DFT results

formula  functional  nearest-neighbour Rh_ads–Al_surf distance [angstrom]  shortest bond from adsorbate Rh to surface Rh [angstrom]  r_max(Rh–C), adsorbate-internal bonds [angstrom]  r_max(C–H), adsorbate-internal bonds [angstrom]  r(C–C) within the adsorbate [angstrom]  intra-adsorbate Rh–H bond length [angstrom]
Rh(C2H5) on Al/Rh-terminated RhAl(110)  rev-vdW-DF2  2.36  2.62  2.36  1.18  1.50  1.90